Calculated properties

We ran GGA-PBEsol on ordered Al0.75In0.25S (#6) and found that its bulk modulus is 27 GPa.